{"formula": "elementary step H₂O* + Cl* ⟶ HCl* + OH* on Cl-precovered Mo(110) at 5.3 Cl per nm²", "case": "1.12 nm² cell", "xc": "r2SCAN+rVV10//rev-vdW-DF2", "remark": "the same calculation in rev-vdW-DF2 missed its lab check on clean surfaces' barriers; an adsorbed state may be short-lived; the saddle has no imaginary mode on a rigid slab; the layer rearranges into a higher form than its reference, and a lower one may exist", "reverse activation energy relative to the separately adsorbed products [eV]": 0.31}
{"formula": "CO₂(a) → CO(a) + O(a) on the Ru(101̄5) surface with a preadsorbed oxygen density of 8.9 atoms/nm²", "case": "1.35 nm² cell", "xc": "optB88-vdW//rev-vdW-DF2", "remark": "the same calculation in rev-vdW-DF2 missed its lab check on clean surfaces' barriers; the layer rearranges into a higher form than its reference, and a lower one may exist; the barrier may be too high, as the path starts above the reactants' lowest state; the search may have missed a lower arrangement of the layer", "reverse activation energy relative to the separately adsorbed products [eV]": 0.88}